## InGaZnO4 in the amorphous phase, O atom (bonded to 2 In, 1 Ga and 1 Zn; 2.40 Å from the defect) at an O vacancy (charge +2; the missing O was bonded to 2 In, 1 Ga and 1 Zn; nearest metals Ga at 2.2 Å, Zn at 2.4 Å, In at 2.4 Å, In at 3.0 Å and Zn at 3.4 Å)
HSE06 on r2SCAN geometries results
remark: such values missed their lab check; a learned potential made the glass
¹⁷O quadrupole coupling C_Q (eQV_zz/h): 4.68 MHz